First-principles data

According to GGA-PBE, ZrW3Si4 [Pmm2] (+1% uniaxial strain along [010]) has a DOS within ~0.2 eV of EF of 0.445 states/eV per atom.
At the RPBE level, In2Mn2N3Cl3 [P-6m2] shows a DOS within ~0.2 eV of EF of 0.167 states/eV per atom, a spin polarization near the Fermi level of 65.15 % and a largest on-site spin moment of 4.042 Bohr magnetons.